Computed values

When Ni on the Mn site (next to 8 Al and 4 Mn) in Mn5Al8 (space group R3m, No. 160) (1 of 10 replaced) is calculated with PBEsol, the substitutional energy is -0.36 eV.
We ran SevenNet-0 (machine-learned potential) on P substituting for N (next to 3 Al and 1 Sc) in ScGaAlN3 (space group P63mc) (1 in 18) and found that its substitutional energy is 1.85 eV.
When Bi on the Nb site (site 1 of 3) in Nb3V2CN4 (space group P3m1, No. 156) (1 of 12 replaced) is calculated with r2SCAN, the substitutional energy is 7.52 eV.
We ran r2SCAN on Hg on the Cd site (site 5 of 5) in Cd5Zn2S7 (space group P1, No. 1) (1 of 10 replaced) and found that its substitutional energy is 1.20 eV.
We ran HSE06 on Hf substituting for Ba in Ba2Nb5O9 (space group P4/mmm) (1 in 4) and found that its substitutional energy is 5.14 eV.
We ran LDA on Sn on the Bi site (site 1 of 3) in HfZr3Bi4 (space group Pmmn, No. 59) (1 of 16 replaced) (remark: doubtful: it includes the strain energy of another functional's geometry) and found that its substitutional energy is -0.16 eV.
We ran PET-OMat-S (machine-learned potential) on Bi substituting for Sb (3-fold site) in YSb4Te7 (space group P-3m1) (1 in 12) (remark: doubtful: it includes the strain energy of another functional's geometry) and found that its substitutional energy is -0.24 eV.
We ran optB88-vdW on S on the Se site in In2TeSe (space group R-3m, No. 166) (1 of 7 replaced) (remark: doubtful: it includes the strain energy of another functional's geometry) and found that its substitutional energy is -0.11 eV.
We ran PBEsol on Sc on the Zr site in Zr2Zn3Al3 (space group Pmmm, No. 47) (1 of 8 replaced) (remark: doubtful) and found that its substitutional energy is 0.20 eV.
We ran PBEsol on Ti on the Nb site (14-fold site) in Nb3GaC (space group Cmcm, No. 63) (1 of 18 replaced) and found that its substitutional energy is -0.33 eV.
We ran r2SCAN+D3(BJ)-ATM+SOC on Zn on the Cu site in YCu3Se3 (space group R-3, No. 148) (1 of 12 replaced) (remark: doubtful: it includes the strain energy of another functional's geometry) and found that its substitutional energy is 1.05 eV.
When Se on the P site in BaIrP (space group P213, No. 198) (1 of 8 replaced) is calculated with SCAN+rVV10 (remark: doubtful: it includes the strain energy of another functional's geometry), the substitutional energy is 0.34 eV.
We ran SevenNet-l3i5 (machine-learned potential) on Sb on the Si site in TaIrSi (space group Pnma, No. 62) (1 of 8 replaced) and found that its substitutional energy is 2.46 eV.
When S substituting for I (next to 6 Ca) in SrCaNI (space group P-6m2) (1 in 8) is calculated with r2SCAN, the substitutional energy is 0.92 eV.
We ran r2SCAN on Mn substituting for Ti in HfTiIr4Zn2 (space group P4/mmm) (1 in 4) and found that its substitutional energy is 1.66 eV.
When Se substituting for S (2-fold site) in SbAsS3 (space group Pnma) (1 in 24) is calculated with LDA (remark: doubtful: it includes the strain energy of another functional's geometry), the substitutional energy is 0.45 eV.
We ran PET-OMat-S (machine-learned potential) on Br on the S site (next to 4 Mg) in Mg3Cd3S2Se4 (space group P3m1, No. 156) (1 of 8 replaced) and found that its substitutional energy is 0.64 eV.
When Bi on the Hg site in Ag2HgSnSe2Te2 (space group Fmm2, No. 42) (1 of 4 replaced) is calculated with HSE06, the substitutional energy is 0.80 eV.
We ran r2SCAN on Pt on the Rh site in Sc4RhCo2Zn (space group R-3m, No. 166) (1 of 4 replaced) and found that its substitutional energy is -0.80 eV.
When Ga on the As site in Ti2As (space group Pnma, No. 62) (1 of 8 replaced) is calculated with PBEsol, the substitutional energy is 1.82 eV.
We ran HSE06 on Zn substituting for Al (next to 3 Ir, 2 Ni and 3 Rh) in IrRhNiAl3 (space group P3m1) (1 in 18) (remark: doubtful) and found that its substitutional energy is 1.03 eV.
When La on the Th site in Rb2CaThSe4 (space group P2/m, No. 10) (1 of 4 replaced) is calculated with PBEsol, the substitutional energy is 1.18 eV.
We ran vdW-DF2 on As substituting for Si (5-fold site) in SrCuSi3 (space group I4mm) (1 in 27) and found that its substitutional energy is -0.17 eV.
We ran r2SCAN on Cd on the In site (4-fold site) in In5S8 (space group I-4m2, No. 119) (1 of 10 replaced) and found that its substitutional energy is 1.24 eV.